First-principles data

- Cu (copper) (Fm-3m), interstitial H paired with F substituting for Cu, 108-site cell, 4.36 Å separation, no common host neighbours, H with 6 Cu neighbours: r²SCAN (remark: not checked against measurements) binding energy E_b (positive values indicate an attractive interaction) -0.014 eV